Calculated properties

Hf2Mo3Ge4 (P21/c, No. 14), (010) facet, 10.2 Å film; DFT-HSE06; DOS within ~0.2 eV of EF: 0.320 states/eV per atom
Ta2MoCo (P4/mmm, No. 123), (110) facet, 4.5 Å film; vdW-DF-C09; DOS within ~0.2 eV of EF: 0.893 states/eV per atom
Ca2Pd3 (P4/mbm), (100) surface, 14.0 Å film; DFT-PBEsol; DOS within ~0.2 eV of EF: 0.364 states/eV per atom
CaPdMnGe2 (I-4m2); DFT-HSE06; DOS within ~0.2 eV of EF: 0.341 states/eV per atom; spin polarization near the Fermi level: 17.39 %; largest atomic spin magnetic moment: 4.151 μ_B
MgSc2Ir (Fm-3m, No. 225); v2-sregTM; DOS within ~0.2 eV of EF: 0.813 states/eV per atom; mean Fermi velocity ⟨vF⟩: 2.866 10⁵ m/s
BaMg3 (Fm-3m); DFT (LDA); DOS within ~0.2 eV of EF: 0.816 states/eV per atom
germanium phosphide (R-3m, No. 166), two-dimensional crystal, 4 layers; DFT (LDA); DOS within ~0.2 eV of EF: 0.049 states/eV per atom
Zr3Te (P4/mmm, No. 123), (110) facet, 10.5 Å film; DFT-HSE06; DOS within ~0.2 eV of EF: 0.716 states/eV per atom
CoCuInBi (Pmc21, No. 26), (010) facet, 5.5 Å film; vdW-DF2; DOS within ~0.2 eV of EF: 0.624 states/eV per atom; largest atomic spin magnetic moment: 0.678 μ_B
YNiSiN, (100) film, about 7 Å thick (on the ordered crystal's own axes), with Fe for the outermost Ni; DFT (LDA); DOS within ~0.2 eV of EF: 0.686 states/eV per atom; spin polarization near the Fermi level: -24.91 %; largest atomic spin magnetic moment: 1.633 μ_B
CaPt2AlSi (P4/nmm), (100) surface, 8.3 Å film; r²SCAN+SOC; DOS within ~0.2 eV of EF: 0.435 states/eV per atom
TaAl (P63/mmc, No. 194), (11-20) facet, 8.7 Å film; DFT-HSE06 (remark: doubtful); DOS within ~0.2 eV of EF: 0.447 states/eV per atom
Sc5Co (C2/m, No. 12); DFT-PBEsol; DOS within ~0.2 eV of EF: 1.303 states/eV per atom
BaPdBiSb (Cmcm); optB88-vdW; DOS within ~0.2 eV of EF: 0.344 states/eV per atom
RuSn4 (Ccce, No. 68), (110) facet, 5.5 Å film; DFT-HSE06; DOS within ~0.2 eV of EF: 0.396 states/eV per atom
ZrMnPt2 (I-4m2), (100) surface, 7.8 Å film; DFT-HSE06; DOS within ~0.2 eV of EF: 0.435 states/eV per atom; spin polarization near the Fermi level: 17.32 %; largest atomic spin magnetic moment: 4.508 μ_B